{"formula": "amorphous InGaZnO4 quenched at 3 K/ps", "case": "Ga atom (bonded to 4 O at 1.80 to 1.92 Å), quenched sample no. 1, free of defects", "xc": "r²SCAN", "remark": "such values missed their lab check; a learned potential made the glass", "quadrupole coupling C_Q of ⁷¹Ga [MHz]": 19.7, "field-gradient asymmetry η": 0.58}